Calculated properties

Calculations on a (010) slab of ordered Hg0.5Zn0.5S (space group Pna2_1) (11.9 Å film) with HSE yield a nearest-neighbor distance averaged over all atoms of 2.359 Å, a slab thickness d between the centres of the outermost atoms of 10.46 Å and a smallest interatomic separation of 2.255 Å.
With GGA-PBEsol, we obtain for the (110) surface of WPtAu (space group P4/nmm) (9.8 Å film) a computed energy band gap of 0.00 eV.